{"compound": "orthorhombic CdPbS4Sn2", "space_group": "No. 65", "method": "PET-OMat-S (machine-learned potential)", "remark": "without LO-TO splitting", "highest phonon wavenumber at q = 0 (without LO–TO splitting) [cm^-1]": 229}
{"compound": "Mo3CoPt2Ni2", "space_group": "Pmmm", "system": "on the lattice of Fe3CoPt2Ni2", "method": "DFT-PBEsol", "average nearest-neighbor distance [Å]": 2.534, "mean bond length between the Mo site and its 12 nearest neighbours [Å]": 2.581}
{"compound": "Sr2RuPbO6", "space_group": "P4/mmm", "method": "SevenNet-l3i5 (machine-learned potential)", "elastic modulus C44 [GPa]": 38.27, "Poisson's ratio (Voigt–Reuss–Hill average)": 0.302, "longitudinal acoustic velocity (polycrystalline average) [km/s]": 5.395, "speed of sound (shear waves, polycrystal) [km/s]": 2.871, "elastic Debye temperature θ_D [K]": 394.1}
{"compound": "tetragonal Ca3HfO7Sn", "space_group": "No. 107", "method": "GW (G0W0@HSE06)", "calculated minimum direct band gap [eV]": 5.836}
{"compound": "rhombohedral CdPb4S2Se3", "space_group": "No. 160", "method": "PET-OMat-S (machine-learned potential)", "elastic modulus C44 [GPa]": 23.57, "Poisson's ratio (Voigt–Reuss–Hill average)": 0.347, "longitudinal acoustic velocity (polycrystalline average) [km/s]": 3.095, "speed of sound (shear waves, polycrystal) [km/s]": 1.496, "elastic Debye temperature θ_D [K]": 166.0}
{"compound": "Cd2Zn3Se5", "space_group": "I-4m2", "method": "evGW@r2SCAN", "calculated minimum direct band gap [eV]": 2.054}
{"compound": "chalcopyrite copper aluminium ditelluride", "system": "+1.6% strain along [100], no Poisson relaxation", "method": "PET-OMat-S (machine-learned potential)", "strain energy [meV per atom]": 1.461, "uniaxial stress σ (positive in tension) [GPa]": 1.051}
{"compound": "tetragonal PtSi3Sr", "space_group": "No. 107", "method": "PET-OMat-S (machine-learned potential)", "bulk modulus B_0 [GPa]": 96}
{"compound": "monoclinic Fe2NiSe4", "space_group": "No. 12", "system": "biaxially strained by -2.25% in the (001) plane", "method": "DFT (LDA)", "density of states N(E) averaged over approximately E_F ± 0.2 eV [states/eV per atom]": 0.974, "spin polarization P close to the Fermi level [%]": -39.80, "maximum spin magnetic moment on a single atom [Bohr magnetons]": 1.729}
{"compound": "orthorhombic AgAu7CuSn3", "space_group": "No. 44", "system": "under uniaxial strain of +2.4% in the [010] direction", "method": "MACE-MPA-0 (machine-learned potential)", "volume [Å^3/atom]": 19.2}
{"compound": "tetragonal Cu2InZr5", "space_group": "No. 139", "method": "rSCAN", "remark": "doubtful: it includes the strain energy of another functional's geometry", "formation energy per atom [eV per atom]": -0.19}
{"compound": "rhombohedral F6MoNi", "space_group": "No. 148", "method": "DFT-r2SCAN", "unit cell dimension c [Å]": 13.92, "density ρ [g/cm³]": 4.429, "average nearest-neighbor distance [Å]": 1.963}